Calculated properties

- BiSbSeTe<sub>2</sub> (R3m, rhombohedral), 2D sheet, 1 layer thick: PBE+D3(BJ) (remark: doubtful) conduction band minimum below the vacuum level 4.4 eV
- β-Ge<sub>3</sub>N<sub>4</sub> (P6<sub>3</sub>/m, hexagonal), (0001) slab, slab thickness = 7.7 Å: revPBE+D3(BJ) conduction band minimum below the vacuum level 4.8 eV
- orthorhombic LiGaS<sub>2</sub>, (010) slab, slab thickness = 15.8 Å: PBE0@PBE conduction band minimum below the vacuum level 2.7 eV
- GaAlNAs (P3m1), (11-20) surface, 5.3 Å film: LDA conduction band minimum below the vacuum level 4.3 eV
- In4Ga2Se3S3, sheet: PBE0@PBE conduction band minimum below the vacuum level 4.0 eV
- monoclinic GaTe (C2/m, monoclinic), 2D sheet, 1 layer thick: HSE06@PBE conduction band minimum below the vacuum level 3.2 eV
- Sn<sub>2</sub>Ge<sub>2</sub>SeTe<sub>3</sub> (Cm, monoclinic), (010) slab, slab thickness = 10.8 Å: RPBE conduction band minimum below the vacuum level 3.8 eV
- chalcopyrite AgGaSe2 (I-42d), (110) surface, 4.2 Å film: vdW-DF-C09 conduction band minimum below the vacuum level 3.9 eV
- BiSbSe2Te, sheet: PBE+D3(BJ) conduction band minimum below the vacuum level 4.7 eV
- W<sub>2</sub>MoS<sub>6</sub> (Cm, monoclinic), 2D sheet, 2-layer slab: rVV10 (remark: doubtful) conduction band minimum below the vacuum level 4.3 eV
- GeSiO4 (C2221), (110) surface, 10.0 Å film: vdW-DF-cx conduction band minimum below the vacuum level 4.2 eV
- In<sub>2</sub>Al<sub>3</sub>P<sub>2</sub>As<sub>3</sub> (R3m, rhombohedral), (11-20) slab, slab thickness = 6.1 Å: LDA conduction band minimum below the vacuum level 5.1 eV
- 2H-SiC (P6<sub>3</sub>mc, hexagonal), (10-10) slab, 13.3 Å thick hydrogen-passivated film: PBE conduction band minimum below the vacuum level 2.4 eV
- HgZnSe2 (P3m1), (11-20) surface, 6.2 Å film: PBEsol conduction band minimum below the vacuum level 4.2 eV
- InN (F-43m, cubic), (110) slab, slab thickness = 8.9 Å: PBE conduction band minimum below the vacuum level 4.8 eV; vs expt.: InN (P63mc): electron affinity 5.8 eV (approximate)
- Bi<sub>2</sub>Sb<sub>2</sub>Se<sub>3</sub>Te<sub>3</sub> (Cm, monoclinic), 2D sheet, 2-layer slab: r2SCAN+D3(BJ) (remark: doubtful) conduction band minimum below the vacuum level 5.2 eV